Simulation summary

crystal	case	functional	remark	result
alpha-quartz silica	Ge_Si–Li_i pair, charge 0, spin 1/2, about C1 symmetry, nucleus: O with 2 Si at 1.61 Å, 3.35 Å from the atom with the most spin	HSE06 hybrid DFT	this charge is never the stable one	isotropic ¹⁷O hyperfine coupling a -15.8 MHz; axial ¹⁷O hyperfine coupling b (A∥ = a + 2b) -1.66 MHz; quadrupole coupling eQVzz/h of ¹⁷O -5.49 MHz; field-gradient asymmetry η 0.20; net spin on the atom (in its Voronoi cell) 0.031 electrons; net s spin on the atom (in its PAW sphere) 0.002 electrons
amorphous Ga-Zn mixed oxide with a molar Ga-to-Zn ratio of 1:2	Zn atom (bonded to 4 O; 3.97 Å from the defect) at an O vacancy holding one H (charge -1; as H on metal; the missing O was bonded to 1 Ga and 2 Zn; nearest metals Zn at 1.4 Å, Ga at 1.6 Å, Zn at 2.3 Å, Zn at 3.2 Å and Zn at 3.3 Å)	r2SCAN meta-GGA	not checked against measurements; a learned potential made the glass; metals trap two of the electrons, and in HSE06 such forms are almost never as stable as charge +1; without the cell's charged background, about 0.2 eV higher per unit of positive charge; with the core hole its sign may differ	initial-state Zn 1s binding-energy shift (relative to its element's mean in the defect-free film) -0.35 eV; initial-state Zn 1s binding-energy shift (relative to the same atom without the defect) 0.16 eV